Q: What does ωB97X-D3(BJ) give for gaseous CuCl(PF3)⁺ (doublet, cation of: chloro(trifluorophosphine)copper)?
A: The ZPVE is 0.319 eV, the lowest harmonic vibrational wavenumber is 10 cm-1 and the maximum harmonic vibrational wavenumber is 1022 cm-1.

Task: estimate the rev-vdW-DF2 result for SiBr₃CH₃ adsorbed on the W(110) surface (remark: this method missed its lab check on binding energies).
Answer: Gibbs free energy change on adsorption (harmonic) at 200 °C and 10 Pa 0.33 eV, Gibbs free energy change on adsorption (harmonic) at 300 °C and 10 Pa 0.58 eV and Gibbs free energy change on adsorption (harmonic) at 400 °C and 10 Pa 0.83 eV

Q: What does binary-encounter-Bethe (BEB) theory on Hartree-Fock orbitals with an ωB97M-V threshold give for gaseous GeMe2(SiH3) (name: dimethyl(silyl)germanium) (remark: not checked against measurements)?
A: The 50 eV total electron ionisation (EI) cross-section is 13.9 Å², the 70 eV total electron ionisation (EI) cross-section is 14.1 Å², the 100 eV total electron ionisation (EI) cross-section is 13.2 Å², the 200 eV total electron ionisation (EI) cross-section is 9.93 Å², the 500 eV total electron ionisation (EI) cross-section is 5.58 Å² and the 1000 eV total electron ionisation (EI) cross-section is 3.32 Å².

Task: estimate the DD-RSH-CAM result for Sn_Ce in ceria (CeO₂) [Fm-3m] (remark: this charge state isn't settled).
Answer: nearest-neighbor Sn-O distance (charge state 0) 2.01 Å and displacement of Sn from the lattice site in charge state 0 0.00 Å

Task: estimate the r2SCAN+rVV10 result for GaN, layered hexagonal, buckling suppressed by constraint, Nd dopant on 4.17% of cation sites (zero pressure, one Ga₄₆Nd₂N₄₈ SQS) (remark: not checked against measurements).
Answer: relative energy (wurtzite phase = 0) 464.8 meV per formula unit

Q: What does ωB97M-V//ωB97X-D3(BJ) give for gaseous Re(O)H⁺ (cation of: hydridooxorhenium) (remark: a ground state's spin is unsure)?
A: The multiplicity of the electronic ground state is 2.

Q: What does BEEF-vdW on rev-vdW-DF2 geometries give for an ordered monolayer of the carboxylic acid C13H26O2 (R-COOH → RCOO* + H*, R = dodecyl, H* on a surface anion) on anatase-type TiO₂ with a clean exposed (101) plane (remark: not checked against measurements; a small difference, which magnifies errors)?
A: The differential reaction energy per molecule from 2.58 to 3.45 molecules/nm² (negative = favorable) is -1.6 eV and the differential reaction energy per molecule from 3.45 to 5.17 molecules/nm² (negative = favorable) is -1.6 eV.

Task: estimate the transition-state theory on r2SCAN+rVV10 result for the reaction Ru(EtCp)2 → C14H17Ru* + H* (by C-H scission, on the surface's metal atoms; Ru(EtCp)2 = bis(ethylcyclopentadienyl)ruthenium) at a full inhibitor layer of hexamethyldisilazane (bound by SiMe3(NHSiMe3) → Si2C6H18N* + ½ H2; 1.7 per nm²), less one molecule per cell, on bare TiN(100) (1.78 nm² cell, gas at 10 Pa) (remark: not checked against measurements; assumes that the H is carried off; from a constrained structure, not a true saddle; its electronic state is in doubt; other bonds change too; with estimated vibrations).
Answer: log10 of the net turnover frequency in s⁻¹ at 150 °C, neglecting competing reactions 2.5, log10 of the net turnover frequency in s⁻¹ at 250 °C, neglecting competing reactions 2.3 and log10 of the net turnover frequency in s⁻¹ at 350 °C, neglecting competing reactions 1.8

Q: What does HSE06-D3(BJ) give for the band of the Al-N stretch of NH2 bonded to Al (mixed with the motion of the slab's own bonds; one mode per cell) at the reacting site after the step N-H* + HfCl4 → N-HfCl3* + HCl on AlN(10-10), with one NH2 on each top Al and one H on each top N (0.9 nm² cell) (remark: the product may have lower forms)?
A: The harmonic frequency is 744 cm-1.

Task: estimate the optB88-vdW//rev-vdW-DF2 result for CH3CH2NHCH3 adsorbed on Ir(111) (remark: the same calculation in rev-vdW-DF2 missed its lab check).
Answer: adsorption energy ΔE_ads (exothermic negative) -1.61 eV and ΔE_form with CH₄, NH₃ and H₂ gases as the energy reference 0.82 eV

Q: What does r2SCAN+rVV10//rev-vdW-DF2 give for cyclo[C(CH₂CH₃)CH₂CH₂CH₂CH₂]* → cyclo[C(CH₂CH₃)CH₂CH₂CH₂CH]* + H* on Ni(111) (remark: not checked against measurements)?
A: The reaction energy at infinite separation of the adsorbed species is -0.75 eV.

Task: estimate the r2SCAN-D4/SMD//B3LYP-D4 with 12 explicit outer waters result for the loss of H⁺ and H₂O from [Sn(H₂O)₅]²⁺ to give [Sn(OH)(H₂O)₃]⁺ in aqueous solution (remark: the same calculation in ωB97M-V/SMD missed its lab check; the method's mean absolute error on like measurements is 2.6 log units).
Answer: −log Ka at 25 °C 2.0

Task: estimate the PBEsol (partly with r2SCAN force constants) + T-matrix and Boltzmann transport result for F_As in AlAs (1×10²⁰ cm⁻³ defects in the +2 charge state, F displaced from the lattice site on relaxation, without phonon–carrier scattering) (remark: the same calculation in r2SCAN missed its lab check on dopants that give free carriers; the defect's scattering is probably a little low).
Answer: lattice thermal conductivity reduction at 300 K 70 % and increase in thermal resistivity at 300 K 32 m K/kW

Q: What does r2SCAN+rVV10//rev-vdW-DF2 give for scission of surface-bound Al(C₂H₅)I₂ into surface-bound AlI₂ and C₂H₅ on the Al/Sc termination of Al₃Sc(111) (remark: this method puts whole depositions too far uphill)?
A: The reaction energy at infinite separation of the adsorbed species is 0.42 eV.

Task: estimate the r2SCAN+rVV10 result for a surface Zn atom (bonded to 4 O; 1.5 Å below the adsorbate-free surface's top heavy atom) beside the adsorbed product of the step O-H* + O-Mg(C5H5)* → (O)2Mg* + CpH (earlier: MgCp2 binds at O-H and loses Cp as CpH) on amorphous InGaZnO₄ surface with OH at an areal density of 6.9 nm⁻² (coverage 0.86 × 10¹⁴ cm⁻²) (remark: one small patch, and a learned potential made the glass; the surface is metastable, as it has a lower form; the product may have lower forms).
Answer: shortest Zn–O bond length 1.87 Å and d_max(Zn–O) 2.07 Å

Q: What does RPBE//rev-vdW-DF2 give for the reaction HBr* + O* → OH* + Br* on Si-terminated hexagonal MoSi2(10-11)?
A: The reaction barrier referenced to the separately adsorbed reactants is 0.23 eV.